Calculated properties

compound & method & result \\
\hline
F-43m GaSb(100) on P63cm YInO3(10-10) & r2SCAN+rVV10 & work of separation 1.21 J m⁻²; shortest nearest-neighbour distance across the interface 1.89 Å; dipole-induced potential shift at the interface 1.31 eV \\
TiO2 (100) [P4_2/mnm] covered by PrNbO4 (010) [C2/c] & r2SCAN+rVV10 & work of separation 0.946 J m⁻²; shortest nearest-neighbour distance across the interface 1.78 Å; dipole-induced potential shift at the interface -0.720 eV \\
Cu3TaTe4 (110) [P-43m] covered by Sn (100) [I4_1/amd] & r2SCAN+rVV10 & shortest nearest-neighbour distance across the interface 2.60 Å; dipole-induced potential shift at the interface -0.0212 eV \\
Cu (111) [Fm-3m] covered by NdZn (111) [Pm-3m] & r2SCAN+rVV10 & work of separation 2.78 J m⁻²; shortest nearest-neighbour distance across the interface 2.46 Å; ΔΦ (NdZn relative to Cu) -1.08 eV \\